{"formula": "InGaSe₂", "sg": "R3m", "case": "-0.8% biaxial strain parallel to (0001)", "xc": "PBE+D3(BJ)", "lowest Γ-point phonon frequency excluding acoustic modes (imaginary reported as negative) [1/cm]": 45.07}
{"formula": "Li2AgCl3", "sg": "Immm", "xc": "MACE-MPA-0+D3(BJ) (machine-learned potential)", "lowest Γ-point phonon frequency excluding acoustic modes (imaginary reported as negative) [1/cm]": 31.73}
{"formula": "In4BAsSb4", "sg": "R3m", "xc": "TPSS", "remark": "doubtful: it includes the strain energy of another functional's geometry", "formation energy [eV per atom]": 0.17}
{"formula": "MoS2", "case": "sheet", "xc": "SevenNet-0+D3(BJ) (machine-learned potential)", "lowest Γ-point phonon frequency excluding acoustic modes (imaginary reported as negative) [1/cm]": 224.1}
{"formula": "Co₃NiSi₈", "sg": "I4/mmm", "case": "+1% biaxial strain parallel to (001)", "xc": "PET-OMat-S (machine-learned potential)", "E_strain [meV per atom]": 1.527, "⟨σ_∥⟩ (tension positive) [GPa]": 1.873}
{"formula": "B2 cobalt monosilicide", "case": "external pressure of 1.5 GPa", "xc": "DFT-PBE", "volume per atom [Å3/atom]": 10.8}
{"formula": "NbWCo₄", "sg": "F-43m", "xc": "MACE-MPA-0 (machine-learned potential)", "volume per atom [Å3/atom]": 12.4}
{"formula": "BaSi₆N₈", "sg": "Imm2", "xc": "DFT-PBEsol", "hole effective mass m_h* harmonically averaged over directions [mₑ]": 1.758}
{"formula": "Sr₂NbTiO₆", "sg": "P4/mmm", "xc": "LAK", "density of states within about 0.2 eV of the Fermi energy [states/eV per atom]": 0.199}
{"formula": "Ba₄As₃", "sg": "I-43d", "case": "-4.5% [001] uniaxial strain", "xc": "PET-OMat-S (machine-learned potential)", "E_strain [meV per atom]": 12.53, "uniaxial normal stress (compression negative) [GPa]": -2.550}
{"formula": "Ti2GeO", "sg": "Cmmm", "xc": "DFT-PBE", "formation energy [eV per atom]": -1.24}
{"formula": "FeCo₅Pt₆", "sg": "Cmmm", "case": "+1.5% biaxial strain parallel to (001)", "xc": "DFT-PBE", "total magnetic moment per atom [Bohr magnetons per atom]": 1.22}
{"formula": "Mn₂PAsS₆", "case": "nanosheet", "xc": "MACE-MPA-0 (machine-learned potential)", "formation energy [eV per atom]": -0.38}
{"formula": "NbW₂CN₂", "sg": "Cm", "case": "-0.75% biaxial strain parallel to (001)", "xc": "rev-vdW-DF2", "volume per atom [Å3/atom]": 10.4}
{"formula": "GeSi3O8", "sg": "P3", "case": "-1.6% uniaxial strain along [0001]", "xc": "DFT (LDA)", "effective mass of electrons [mₑ]": 1.42}
{"formula": "B2 NiAl", "sg": "Pm-3m", "case": "-1% uniaxial strain along [111]", "xc": "DFT (r2SCAN)", "density of states within about 0.2 eV of the Fermi energy [states/eV per atom]": 0.390, "average v_F [10⁵ m/s]": 7.521}